First-principles data

Compound & Symmetry & Case & Functional & Remark & Result \\
\hline
gaseous Sc(NH2)2⁻ & - & singlet, anion of: diamidoscandium & ωB97M-V//ωB97X-D3(BJ) & - & electronic energy of the triplet relative to the singlet 0.69 eV \\
cubic InP & No. 216 & Ga substituting for In at the (110) antiphase boundary, after a lateral shift from the ideal structure, charge state 0 & PBEsol on r²SCAN geometries & not checked against measurements; the reference site may not be converged & segregation energy (on the site nearest the fault plane, negative if bound) -0.024 eV \\
the aqueous cleavage of the Si-Ge bond of SiH2F-GeH3 (a cluster model of SiGe) by HF & - & 3 further explicit waters, etchant at 1 mol/L, associative path & LC-ωPBE-D3(BJ)/SMD//B3LYP-D4 & this method missed its lab check; ωB97M-V's barriers for Ge and SiGe are far above those from measured etch rates & Gibbs energy barrier at 25 °C (largest rise from the reactants or any minimum reached first) 86.6 kJ/mol; log10 of the Eyring rate per bond in s⁻¹ (25 °C, 1 mol/L of etchant) -2.4 \\
GaN (P63mc) with Be on 1.39% of the Ga sites (6.1×10²⁰ cm⁻³) & - & periodic array of neutral dopants, at the undoped r2SCAN lattice, no spin-orbit coupling & TASK on r²SCAN geometries & not checked against measurements & theoretical band gap of the undoped host 2.982 eV \\
amorphous-phase Al2SiO5 & - & reaction Al-O + H2O → Al-OH + H-O of one molecule with one Al-O bond, single reaction site chosen for low E_TS and low E_product, 1.7 Å bond, first shell of attacked Al: 4 O, of leaving O: 2 Al, θ(Al–O–Al) = 126° & r²SCAN on r²SCAN+rVV10 geometries & barely checked against measurements; a learned potential made the glass; other bonds change too; probably about 0.2 eV too low, to judge by coupled cluster on molecules; the search is unsure in glasses with a metal; the attacked bond doesn't fully break & transition-state energy (relative to the free gas and the empty glass) -0.94 eV \\
amorphous InGaO_x (In/Ga = 3/1) & - & O atom (bonded to 4 In; to 3 In without the defect; 3.96 Å from the defect) at an O vacancy (charge 0; the missing O was bonded to 4 In; nearest metals In at 1.9 Å, In at 2.1 Å, In at 2.3 Å, In at 3.0 Å and Ga at 3.2 Å) & LAK on r²SCAN geometries & such values missed their lab check; a learned potential made the glass; it may ionize in a larger cell & quadrupole coupling C_Q of ¹⁷O 3.11 MHz \\
the reaction CH3CH2OH* + F* → CH3CH2O* + HF* on Ir(111) & - & - & harmonic transition-state theory on optB88-vdW//rev-vdW-DF2 & the same calculation in rev-vdW-DF2 missed its lab check on barriers & log10 of the backward rate constant in s⁻¹ (300 °C, per site at unit coverages) 12.9 \\
cubic AsGa & No. 216 & uniaxial deformation normal to the (111) planes, Poisson effect suppressed & DFT-PBEsol & not checked against measurements; in r2SCAN an instability sets in before the peak & ideal strength in uniaxial strain (first peak of the true stress) 12.5 GPa; engineering tensile strain at the peak stress 15 % \\
reaction SF3Br(g) + e⁻ → SF2Br⁻(g) + F(g) & - & - & PBE0-D3(BJ)//ωB97X-D3(BJ) & not checked against measurements & thermochemical threshold energy at 0 K 0.16 eV \\
diamond cubic Si & - & substitutional Ni dopant (NiSi), neutral charge state & DFT-r2SCAN & rough, as its electronic state depends on the k-points & distance from Ni to Si (the 2 nearest Si) 2.22 Å; distance from Ni to Si (the 3rd to 4th nearest Si) 2.26 Å \\
interstitial molecular O2 in amorphous In-Ga-Zn-O with In:Ga:Zn of 1:1:2 & - & charge -2, as a peroxide ion, with O bonded to Zn at 2.13 Å, In at 2.31 Å, and O bonded to Ga at 1.97 Å, Zn at 2.07 Å & DFT-r2SCAN & a learned potential made the glass & O-O bond length 1.486 Å; highest harmonic wavenumber of the defect's atoms, with the host held 861 cm-1; mean Bader charge of that O -0.71 e \\
gaseous HfCpMe & - & name: (cyclopentadienyl)(methyl)hafnium & PBE0-D3(BJ)//ωB97X-D3(BJ) & - & electronic energy of the triplet relative to the singlet 0.05 eV \\
hydroxylated bixbyite In2O3(111), with 3.4 bridging OH per nm² & - & reaction OH* + CF3COOH → O2CCF3* + H2O (surface group's replacement), 1.78 nm² cell & RPBE//r²SCAN+rVV10 & not checked against measurements & reaction energy (from the separated reactants to the separated products, at the best site found) -0.44 eV \\
bare alpha-Al2O3 (0001) & - & surface Al atom (bonded to 3 O, and to O of the adsorbate; 0.3 Å above the adsorbate-free surface's top heavy atom) beside intact adsorbed HCOOH, adsorbed at an areal density of 0.73/nm² & PBEsol ΔSCF on r²SCAN+rVV10 geometries & at best metastable, as a reacted form is lower & core-level Al 2p3/2 binding-energy shift (relative to the substrate's own line) 0.08 eV \\
a free-standing (101) film of 6 cation layers cut from polar orthorhombic (Pca21) ZrO2 & - & polar axis c, bare & r²SCAN+rVV10 & not checked against measurements; it may have no barrier to the lower form; only metastable & mean bond length in cation layer 1 (counted from the polarization's positive face) 2.074 Å; mean bond length in cation layer 2 (counted from the polarization's positive face) 2.135 Å; mean bond length in cation layer 3 (counted from the polarization's positive face) 2.138 Å; mean bond length in cation layer 4 (counted from the polarization's positive face) 2.140 Å; mean bond length in cation layer 5 (counted from the polarization's positive face) 2.118 Å; mean bond length in cation layer 6 (counted from the polarization's positive face) 2.071 Å \\
gaseous ZrC8H24N4 in the saturated vapor over solid Zr2(NMe2)8 & - & hypothetical molecular crystal, C2/c, primitive cell containing 2 f.u., structure prototype: the Hf analog & r²SCAN-D4//rev-vdW-DF2 & the same calculation in rev-vdW-DF2 missed its lab check on differences between like compounds; melting and decomposition are ignored; this method overstates metal-organics' vapor pressures, on average over tenfold; a very soft mode may overstate the entropy and pressure & mole fraction (at the temperature where the vapor pressure is 1 Torr) 1 \\